With HSE, we obtain for interstitial O near the a-Al₂O₃/a-In₃GaZn₂O₈ interface (within amorphous Al₂O₃, 1.3 Å off interface 1, attached to 2 O in charge state q = +2, to 3 Al in charge state q = -2) (remark: one site in one model; a metastable level; the defect moves or rebonds away from this site; its depth differs with its charge; this method missed its lab check; includes rebonding) a vertical trap level ET − EV(a-In₃GaZn₂O₈) for charge -1 → -2 of 2.98 eV, a lattice relaxation energy following the vertical -1 → -2 transition of 1.62 eV and a ΔQ (-1/-2) of 4.5 amu^½ Å. Calculations on Ga substituting for Hf near the a-HfO₂/a-In₃GaZn₂O₈ interface (5.8 Å deep in the a-HfO₂ layer measured from interface 1, bonded to 6 O) with HSE (remark: one site in one model; a metastable level; this method missed its lab check; includes rebonding) yield a vertical trap level ET − EV(a-In₃GaZn₂O₈) for charge 0 → -1 of 2.54 eV, a lattice relaxation energy following the vertical 0 → -1 transition of 2.18 eV and a ΔQ (0/-1) of 9.5 amu^½ Å.